Simulation summary

## fluorite-type Al2Cu [Fm-3m], neutral Al vacancy, 24-atom cell, Al-rich
SCAN results
remark: doubtful: it includes the strain energy of another functional's geometry
ΔEf: 2.23 eV

## Sc4AlN5 [C2/m, no. 12], neutral Al_Sc center (site 1 of 2), 30 atoms per supercell, pure elements as reference
PET-OMat-S+D3(BJ) (machine-learned potential) results
ΔEf: 1.97 eV

## InGaAlAs3 [P3m1, no. 156], neutral Al_In center, 24 atoms per supercell, pure elements as reference
SevenNet-l3i5 (machine-learned potential) results
ΔEf: -0.69 eV

## Hg2Mg4Se3Te3 [P3m1, no. 156], neutral Te_Se center (site 1 of 3), 48 atoms per supercell, pure elements as reference
SevenNet-0+D3(BJ) (machine-learned potential) results
ΔEf: 0.43 eV

## ScIn2AlO6 [R3], neutral In-on-Al antisite, 40-atom cell, from the pure elements
optB88-vdW results
remark: doubtful: it includes the strain energy of another functional's geometry
ΔEf: 5.09 eV

## Ga4P3As [Amm2, no. 38], neutral V_P center (site 2 of 2), 32 atoms per supercell, pure elements as reference
MACE-MPA-0 (machine-learned potential) results
ΔEf: 2.76 eV

## ZrTa2C3 [Pmmm, no. 47], neutral C_i center, 24 atoms per supercell, pure elements as reference
DFT-LDA results
remark: doubtful: it includes the strain energy of another functional's geometry
ΔEf: 4.13 eV

## Ru2Cl3Br3 [Amm2, no. 38], neutral V_Br center (site 2 of 2), 32 atoms per supercell, pure elements as reference
rev-vdW-DF2 results
ΔEf: 2.40 eV

## ZrSnC2 [P3m1, no. 156], neutral V_C center (site 4 of 8), 48 atoms per supercell, pure elements as reference
r²SCAN+D3(BJ)-ATM results
remark: doubtful: it includes the strain energy of another functional's geometry
ΔEf: 2.35 eV

## In2Ga2SSe3 [P3m1, no. 156], neutral V_S center, 32 atoms per supercell, pure elements as reference
r²SCAN+D3(BJ) results
remark: doubtful: it includes the strain energy of another functional's geometry
ΔEf: 3.82 eV

## Sr3As2O8 [R-3m, no. 166], neutral V_O center (3-fold site), 52 atoms per supercell, pure elements as reference
SCAN results
remark: doubtful: it includes the strain energy of another functional's geometry
ΔEf: 3.06 eV

## andalusite (Al2SiO5), neutral V_O center (site 1 of 4), 32 atoms per supercell, pure elements as reference
r²SCAN+D3(BJ) results
remark: doubtful: it includes the strain energy of another functional's geometry
ΔEf: 6.54 eV